Simulation summary

## CaPtGa [Pnma]
DFT-r2SCAN results
shear modulus: 25 GPa
E: 70 GPa